| compound | space group | method | remark | mixing enthalpy with respect to Pmn21 TiVCo2Si2 and Pmn21 ZrVCo2Si2 [meV per atom] |
|---|---|---|---|---|
| ZrTiV2Co4Si4 | Pm | r2SCAN | doubtful: it includes the strain energy of another functional's geometry | 3.344 |